Calculated properties

Compound  System  Theory  Remark  Result
Co(CH3CH(CH3)NCHCHNC(CH3)CH3)(iPr-dad) adsorbed on Al/Co-terminated CoAl(110)  iPr-dad: 1,4-diisopropyl-1,4-diazabutadiene  r2SCAN+rVV10//rev-vdW-DF2  the same calculation in rev-vdW-DF2 missed its lab check; the program warned about an electronic state; the slab's lower magnetic state isn't used  E_f (vs. Co(s), CH4(g), NH3(g), H2(g)) 14.35 eV
5L-WSe2 (AbA BcB CaC AbA BcB)  sites lettered from the bottom, anions in capitals  rev-vdW-DF2 with spin-orbit coupling  not checked against measurements  vacuum-aligned VBM at K (upper-side vacuum) -5.085 eV; VBM weight on layer 1 from the bottom 0.00 %; VBM weight on layer 2 from the bottom 0.00 %; VBM weight on layer 3 from the bottom 0.00 %; VBM weight on layer 4 from the bottom 1 %; VBM weight on layer 5 from the bottom 99 %